Computed values

DD-r²SCANH run on monoclinic Li₂ZrSe₃ (C2/m) finished: calculated Eg = 2.0 eV
DFT (PBEsol) run on tetragonal GeSi (I4/mmm) finished: ρλ product along [001] = 5.409 10⁻¹⁶ Ω m²
PET-OMat-S (machine-learned potential) run on tetragonal TiHfZr₂ (P4/mmm) (remark: without LO-TO splitting) finished: highest optical phonon frequency at Γ = 171 cm^-1
SevenNet-0 (machine-learned potential) run on monoclinic Ca₂Nb₂O₇ (C2/m) finished: Voigt–Reuss–Hill shear modulus = 26.06 GPa, Hill Young's modulus EH = 70.75 GPa, ν_VRH = 0.357, longitudinal wave speed cL in a polycrystal = 5.857 km s⁻¹, vt (polycrystal) = 2.760 km s⁻¹, Debye temperature from elastic constants = 361.9 K
DFT (r2SCAN) run on Mo6IrAl (P4/mmm) finished: volumetric mass density = 10.82 g/cm³, mean distance to the closest neighbouring atom = 2.711 Å, unit-cell parameter a = 4.260 Å, c-axis length = 6.723 Å, avg. NN distance at the Al site (12 neighbors) = 2.810 Å
RPA@r²SCAN run on 1T-Sc₂CCl₂ (P-3m1) finished: enthalpy of formation = -1.8 eV/atom
DFT (PBEsol) run on triclinic MgZnSi₂Sb₃P (P1) finished: enthalpy of formation = 0.0 eV/atom
DFT (PBEsol) run on Sc2FeCuCo4C2 (I4/mmm), at 4 GPa finished: frequency of the lowest Γ-point optical mode (negative values denote imaginary frequencies) = 79.34 cm^-1
hybrid DFT (HSE06) run on trigonal Sn₃Ge₂Si (P3m1) (remark: doubtful) finished: calculated minimum vertical band gap = 0.264 eV
PET-OMat-S (machine-learned potential) run on tetragonal LaEr₂In₃ (P4/mmm) (remark: without LO-TO splitting) finished: highest optical phonon frequency at Γ = 120 cm^-1
DFT-LDA run on In3GaAlAs5 (Cm) finished: enthalpy of formation = -0.3 eV/atom
BEEF-vdW run on Rb3Ag2AuCl6 (C2/m) finished: calculated Eg = 3.3 eV